- Zr4CuGa [No. 124]: r2SCAN meta-GGA (remark: metallic, and in good metals electrons carry most of the heat) speed of longitudinal sound waves 4.59 km s⁻¹, speed of sound (transverse waves) 1.96 km s⁻¹, Debye sound velocity vD 2.22 km s⁻¹, Debye temp. 244 K, minimum lattice thermal conductivity 0.65 W/(m·K)
- hexagonal Ru(10-11) on hexagonal SrTa4O11(10-12): r2SCAN+rVV10 interfacial dipole shift 0.65 eV